According to RPBE//rev-vdW-DF2, the step in which adsorbed CHC(O)CHC(O)O and adsorbed O react to give adsorbed CC(O)CHC(O)O and adsorbed OH on Rh(100) (remark: not checked against measurements) has a reaction energy relative to isolated adsorbed species, without coadsorbate interactions of -0.37 eV.
At the rev-vdW-DF2 level, the decomposition of SiClCH₃* into SiCH₃* and Cl* over Ni/Si-terminated NiSi(010) (lattice constants ordered b < a < c) (remark: not checked against measurements) shows a reaction energy relative to isolated adsorbed species, without coadsorbate interactions of -0.25 eV.
At the HSE06-D3(BJ)//r2SCAN+rVV10 level, the reaction PH2* + H* → PH* + H2(g) (elimination from an adsorbed fragment; the group's H leaves with the other site's H, and its P atom bonds to that site) at two bonded surface atoms (Ga-PH2 and As-H) on otherwise uncovered (110) surface of GaAs (slab model with a 1.35 nm² lateral cell) (remark: not checked against measurements) shows a reaction energy ΔE_r to the isolated products of 0.90 eV, a ΔE_rxn (adsorbed products, before desorption) of 0.81 eV and an E_des (product) of 0.09 eV.
At the optB88-vdW//rev-vdW-DF2 level, Al(C₂H₅)Br* → Al(C₂H₅)* + Br* on the Al-terminated D0₂₃ ZrAl₃(110) surface (remark: this method puts whole depositions too far uphill) shows a reaction energy relative to isolated adsorbed species, without coadsorbate interactions of -0.06 eV.
According to r2SCAN+rVV10//rev-vdW-DF2, the decomposition of *HCOOH to *HCO and *OH on CH₂CHCH₂-modified Ru(0001) (CH₂CHCH₂ coverage 2.9 nm⁻²) (slab area 1.02 × 10⁻¹⁴ cm² per cell) (remark: not checked against measurements; an adsorbed state may be short-lived) has a reaction energy relative to isolated adsorbed species, without coadsorbate interactions of -0.70 eV.
At the rev-vdW-DF2 on r2SCAN+rVV10 geometries level, the reaction Nb-O + CH3OH → Nb-OCH3 + H-O of one molecule with one Nb-O bond in amorphous Nb₂O₅ network (site selected for a low-lying product state, Nb–O distance 1.8 Å, first shell of 5 O for the attacked Nb and 2 Nb for the leaving O, Nb–O–Nb = 142°) (remark: the same calculation in r2SCAN+rVV10 missed its lab check on reaction energies; a learned potential made the glass; other bonds change too; the search is unsure in glasses with a metal; the attacked bond doesn't fully break) shows a ΔE_rxn (vs. free molecule + empty glass, negative = favourable) of -0.73 eV.
At the r2SCAN+rVV10//rev-vdW-DF2 level, the bond scission of adsorbed SiCl₂SiCl₃ that gives SiCl₃* and SiCl₂* on the Si-terminated (110) surface of Mo₅Si₃ (remark: not checked against measurements) shows a reaction energy relative to isolated adsorbed species, without coadsorbate interactions of -0.59 eV.
According to HSE06-D3(BJ)//r2SCAN+rVV10, the reaction SiH2Cl* + H* → SiH2* + HCl(g) (elimination from an adsorbed fragment; the group's Cl leaves with the other site's H, and its Si atom bonds to that site) at the two atoms of one dimer (Si-SiH2Cl and Si-H) on otherwise H-covered 3C-SiC(001)-2×1 (1.52 nm² cell) (remark: not checked against measurements; other bonds change too) has a reaction energy ΔE_r to the isolated products of 2.85 eV, a ΔE_rxn (adsorbed products, before desorption) of 2.57 eV and an E_des (product) of 0.28 eV.
According to RPBE//rev-vdW-DF2, the reaction SiH3Cl* → SiH3* + Cl* on Si-terminated PtSi(011) (axes b < a < c) precovered with 6.3 Cl per nm² (slab area 1.58 × 10⁻¹⁴ cm² per cell) (remark: not checked against measurements; the layer rearranges into a higher form than its reference, and a lower one may exist; the surface itself rearranges) has a reaction energy relative to isolated adsorbed species, without coadsorbate interactions of 1.31 eV.
According to r2SCAN+rVV10//rev-vdW-DF2, the reaction Al(CH3CH(CH2)CH3)(acac)* → Al(CH3CH(CH2)CH3)* + acac* on Al-terminated Ni2Al3(10-11) (acac: acetylacetonate) (remark: this method puts whole depositions too far uphill) has a reaction energy relative to isolated adsorbed species, without coadsorbate interactions of 0.20 eV.
According to optB88-vdW//rev-vdW-DF2, the reaction Ir(MeCp)(chd)* + O* → Ir(cyclo[CH2CHCHCHCHCH])(MeCp)* + OH* on Ir(100) (chd: 1,3-cyclohexadiene) (remark: this method puts whole depositions too far uphill; an adsorbate's ring lies on the surface, and has nearly left its metal; a bond is so stretched that an adsorbate may be little more than its pieces) has a reaction energy relative to isolated adsorbed species, without coadsorbate interactions of -1.11 eV.
At the r2SCAN+rVV10 level, the reaction O-H* + O-Cu(acac)* → (O)2Cu* + Hacac (later ligand exchange; following O-H* + Cu(acac)2 → O-Cu(acac)* + Hacac; the grafted Cu is bonded to one O and one OH of the surface) on amorphous SiO₂ with 4.1 OH/nm² (slab model with a 1.45 nm² lateral cell) (remark: not checked against measurements; may be largely strain; one patch of a glass that a learned potential made) shows a reaction energy ΔE_r to the isolated products of 1.95 eV, a ΔE_rxn (adsorbed products, before desorption) of 0.80 eV and an E_des (product) of 1.15 eV.
According to rev-vdW-DF2//r2SCAN+rVV10, the etch step (*N)SiF3 + HF(g) + HF(g) → *NH + HF(g) + SiF4(g) (HF breaking the last Si-N back bond, with a second HF as the proton's relay; once the site has reacted with 2 HF) on amorphous Si3N4 with 4.3 NH2 and 4.3 NH per nm² (at the Si that starts bonded to F at 1.57, F at 1.58, F at 1.59 and N at 1.68 Å, whose 1.68 Å bond breaks, 1.16 nm² cell) (remark: not checked against measurements; its edge-sharing tetrahedra may be unusually reactive; one patch of a glass that a learned potential made; one site of one small amorphous model; the reference surface relaxed to a lower form; the surface is metastable, as it has a lower form) has a ΔE_rxn with reactants and products at infinite separation of -0.49 eV.
At the RPBE//r2SCAN+rVV10 level, the reaction As (adatom) + P (top layer) → As (top layer) + P (adatom) (an adatom's exchange into the top layer) on GaP(110) clean surface (slab model with a 1.25 nm² lateral cell) (remark: not checked against measurements) shows a ΔE_rxn of 0.33 eV.
At the rev-vdW-DF2 level, adsorbed CH₃C(CH₂)CH₂ → adsorbed CH₃C(CH)CH₂ + adsorbed H on θ-CuAl₂(101) with Al/Cu termination (remark: not checked against measurements; the surface itself rearranges) shows a reaction energy relative to isolated adsorbed species, without coadsorbate interactions of 0.20 eV.
According to RPBE//r2SCAN+rVV10, the reaction SiH3* → SiH2* + H* (further dissociation; following SiH4 → SiH3* + H*; the grafted Si is bonded to one Pt of the surface) on adsorbate-free Pt(111) (slab model with a 1.07 nm² lateral cell) (remark: not checked against measurements; its electronic state is in doubt) has a ΔE_rxn of -0.77 eV.
At the optB88-vdW//rev-vdW-DF2 level, the decomposition step of surface-bound cyclic C(CHCH)CHCHCHCH to cyclic C(CHC)CHCHCHCH plus adsorbed H on Al/Ru-terminated RuAl(110) (remark: not checked against measurements) shows a reaction energy relative to isolated adsorbed species, without coadsorbate interactions of -0.02 eV.
According to optB88-vdW//rev-vdW-DF2, the reaction Hf(CH3O)(MeCp)2(CH3)* → Hf(MeCp)2(CH3)* + CH3O* on Hf/N-terminated HfN(100) (remark: this method puts whole depositions too far uphill) has a reaction energy relative to isolated adsorbed species, without coadsorbate interactions of 0.26 eV.
At the HSE06-D3(BJ)//r2SCAN+rVV10 level, the reaction Ga(CH3)2* + H* → GaCH3* + CH4(g) (elimination from an adsorbed fragment; the group's CH3 leaves with the other site's H, and its Ga atom bonds to that site) at two bonded surface atoms (Si-Ga(CH3)2 and Si-H) on otherwise passivated Si(110):H surface (simulation box cross-sectional area: 1.25 nm2) (remark: not checked against measurements) shows a reaction energy ΔE with the products at infinite separation of 1.05 eV, a reaction energy to the adsorbed products, before desorption of 0.90 eV and an energy cost of releasing the product molecule from the surface into the gas phase of 0.15 eV.
At the rev-vdW-DF2 level, the reaction TiCpCl3* → TiCl3* + (Cp)* on Si/Ti-terminated C54-TiSi2(131) (axes a < b < c) (remark: this method puts whole depositions too far uphill) shows a reaction energy relative to isolated adsorbed species, without coadsorbate interactions of -1.58 eV.
At the r2SCAN on r2SCAN+rVV10 geometries level, the reaction Mg-O + HF → Mg-F + H-O of one molecule with one Mg-O bond in amorphous CaMgSi2O6 (at one 1.97 Å bond picked as typical, with the attacked Mg bonded to 4 O, and the leaving O to 1 Si and 2 Mg at angles of 112° and 125° to the bond) (remark: the same calculation in r2SCAN+rVV10 missed its lab check on reaction energies; a learned potential made the glass; other bonds change too; the search is unsure in glasses with a metal; the molecule falls apart with no barrier; the attacked bond doesn't fully break) shows a ΔE_rxn (vs. free molecule + empty glass, negative = favourable) of -0.24 eV.
At the HSE06-D3(BJ)//r2SCAN+rVV10 level, the reaction Al(CH3)2* → AlCH3* + CH3* (decomposition of an adsorbed fragment; the group's CH3 moves to a surface Al atom that is bonded to its site, and its Al atom bonds to a surface As atom that is two bonds from its site) at two bonded surface atoms (Al-CH3 and As-Al(CH3)2) on otherwise uncovered (110) surface of AlAs (slab model with a 1.36 nm² lateral cell) (remark: not checked against measurements; the surface rearranged as it relaxed) shows a ΔE_rxn of -0.02 eV and a reaction energy into the product at the optimal site identified of -0.17 eV.
At the r2SCAN+rVV10//rev-vdW-DF2 level, the reaction CH4* → CH3* + H* on Si-terminated tetragonal WSi2(112) precovered with 4.8 CH3 per nm² (slab area 1.24 × 10⁻¹⁴ cm² per cell) (remark: not checked against measurements) shows a reaction energy relative to isolated adsorbed species, without coadsorbate interactions of 0.69 eV.
At the r2SCAN+rVV10//rev-vdW-DF2 level, the reaction Rh(Cp)* → Rh(cyclo[CCHCHCHCH])* + H* on Al/Rh-terminated RhAl(110) precovered with 2.0 Al(CH3) per nm² (slab area 1.01 × 10⁻¹⁴ cm² per cell) (remark: this method puts whole depositions too far uphill; an adsorbed state may be short-lived) shows a reaction energy relative to isolated adsorbed species, without coadsorbate interactions of 0.48 eV.